B$_4$N$_3$P (#221) by DFT-r2SCAN (remark: doubtful: it includes the strain energy of another functional's geometry) => energy of mixing from BP and BN in the Fm-3m structure 586.6 meV/atom
B$_4$NP$_3$ (#221) by DFT-PBE (remark: doubtful: the cell and its end members may not have kept one structure) => energy of mixing from BP and BN in the Fm-3m structure 284.0 meV/atom